ZrPdAu4 (C2/m) by DFT (r2SCAN) => calculated energy gap including spin-orbit interaction 0.00 eV
Ti4TaFe (C2/m) by DFT (r2SCAN) => calculated energy gap including spin-orbit interaction 0.00 eV
rhombohedral Y8CTe3S3 (R-3m, No. 166) by hybrid DFT (HSE06) => calculated energy gap including spin-orbit interaction 0.00 eV
Cs3Y2ThS6 (C2/m) by r²SCAN+rVV10 => calculated energy gap including spin-orbit interaction 0.00 eV
orthorhombic Sr3In2Bi4 (Pnnm, No. 58) by hybrid DFT (HSE06) => calculated energy gap including spin-orbit interaction 0.00 eV
monoclinic EuSc2Te4 (P2/m, No. 10) by r²SCAN+rVV10 => calculated energy gap including spin-orbit interaction 0.00 eV
Sc2TeS (R3m) by hybrid DFT (HSE06) => calculated energy gap including spin-orbit interaction 0.00 eV
monoclinic Ni3Au2Zn4 (C2/m, No. 12) by DFT (r2SCAN) => calculated energy gap including spin-orbit interaction 0.00 eV
tetragonal Ac2Sc2Si2C (I4/mmm, No. 139) by hybrid DFT (HSE06) => calculated energy gap including spin-orbit interaction 0.00 eV
FeGa2TeO8 (Cmmm) by r²SCAN+U => calculated energy gap including spin-orbit interaction 0.00 eV
hexagonal dicalcium stannide (P63/mmc, No. 194) by DFT (r2SCAN) => calculated energy gap including spin-orbit interaction 0.00 eV; vs experiment: Ca2Sn (Pnma): band gap 0.9 eV (298 K, from conductivity slope or optical absorption edge, not stated which)
K4CdPd3O8 (C2/m) by hybrid DFT (HSE06) => calculated energy gap including spin-orbit interaction 1.90 eV